Computed values

LDA run on GeSb₂S₄, two-dimensional structure (remark: doubtful) finished: electron affinity = 4.94 eV
MACE-MPA-0 (machine-learned potential) run on SnGeO₃ (space group #38) finished: formation energy = -1.39 eV/atom
r²SCAN run on GeSnSe₄ (space group #74) (remark: doubtful) finished: density of states within about 0.4 eV of the Fermi level = 0.154 states/eV per atom
PBEsol run on Al₂Ga₂InSb₅ (space group #44) finished: calculated smallest direct gap = 0.292 eV
PBE+U run on Sm₂SbVO₇ (space group #74) (remark: 4f levels left out) finished: calculated gap between filled and empty bands at the mesh's k-points, which can be wider than the band gap (0 if under 0.1 eV) = 1.53 eV
r²SCAN run on CuAu₃ (space group #221) (remark: without LO-TO splitting) finished: highest zone-center phonon = 157 cm-1
GFN1-xTB (tight binding) run on MoNbS₄ (space group #51), at 2 GPa finished: calculated band gap = 0.00 eV
LDA run on Na₂SeO₄ (space group #70) finished: calculated smallest direct gap = 2.994 eV
RPBE run on BAs, two-dimensional structure finished: mean in-plane Young's modulus of the sheet = 113.9 N/m
r²SCAN+rVV10 run on ReSSe (space group R3m) finished: density of states at the Fermi level = 0.676 states/eV per atom, mean Fermi velocity = 3.857 10⁵ m/s
r²SCAN+D3(BJ) run on HfZrCl8 (space group P2) finished: lattice constant a = 6.195 Å, lattice constant b = 7.331 Å, lattice constant c = 6.300 Å, density = 3.396 g/cm³, mean distance to the nearest neighbour = 2.380 Å, β of the conventional cell = 109.0 °
PBEsol run on PbSi2Ge3 (space group Cm) finished: density of states within about 0.4 eV of the Fermi level = 0.131 states/eV per atom
LDA (VWN) run on Fe (space group Fm-3m) (remark: doubtful) finished: density of states within about 0.2 eV of the Fermi level = 1.607 states/eV per atom, mean Fermi velocity = 3.805 10⁵ m/s, Drude plasma energy (mean over directions) = 8.582 eV, resistivity times mean free path, ρλ (mean over directions) = 3.067 10⁻¹⁶ Ω m² [measured: Fe (Im-3m): plasma energy 4.1 eV]
r²SCAN+rVV10 run on SnGeO₂ (space group #129) finished: volume = 15.4 Å³/atom
rVV10 run on ReW₃S₇Te (space group #156) finished: formation energy = -0.68 eV/atom
LDA run on AlIn₃P₃Sb (space group #38) (remark: doubtful: the gap is so narrow that the bands may be inverted) finished: hole mass (harmonic mean over directions) = 0.108 m_e